Calculated properties

Crystal, Space group, System, Theory, Result
CsC2N3, R3, -, r2SCAN, bulk modulus B 51 GPa
MnVO3, R-3, "u: 5.8, double counting: following, kelvin: 600", "PBEsol+DMFT at 600 K with U = 5.8 eV, paramagnetic", band gap of the paramagnetic state from DMFT 0.0 eV; maximum persistent local magnetic moment along one axis in the paramagnetic state (DMFT) 4.7 Bohr magnetons; largest instantaneous local magnetic moment along one axis from DMFT 4.76 Bohr magnetons
Rb2KInF6, Cc, -, r2SCAN, ρ 3.50 g/cm^3; formation energy ΔEcp relative to the most competing phases 32 meV/atom; cohesive energy 3.97 eV per atom
Eu2Au2Cd, Immm, -, r2SCAN, ρ 10.40 g/cm^3; formation energy ΔEcp relative to the most competing phases 29 meV/atom; cohesive energy 3.18 eV per atom; density of states at the Fermi energy 0.57 per eV per atom